DFT (r2SCAN) predicts that a TiMo$_{2}$Au(001) slab [P4$_{2}$/mmc] has a workfunction of 4.10 eV.